{"compound": "amorphous In-Zn oxide (In:Zn = 1:3)", "system": "Zn atom (bonded to 4 O; 3.95 Å from the defect) at an O vacancy (charge 0; the missing O was bonded to 1 In and 3 Zn; nearest metals Zn at 1.7 Å, Zn at 1.9 Å, In at 2.2 Å, Zn at 2.4 Å and Zn at 3.1 Å)", "method": "r2SCAN", "remark": "such values missed their lab check; a learned potential made the glass; it may ionize in a larger cell", "⁶⁷Zn NQCC (C_Q) [MHz]": 20.0, "asymmetry ηQ of the quadrupole coupling tensor": 0.88}
{"compound": "amorphous InGaZnO4", "system": "Zn atom (bonded to 5 O; 2.52 Å from the defect) at interstitial H (charge +1; as a hydroxyl; nearest metals Ga at 2.4 Å, Zn at 2.4 Å, Zn at 2.5 Å, Zn at 2.8 Å and Ga at 2.9 Å)", "method": "HSE06 on r2SCAN geometries", "remark": "such values missed their lab check; a learned potential made the glass", "⁶⁷Zn NQCC (C_Q) [MHz]": -22.4}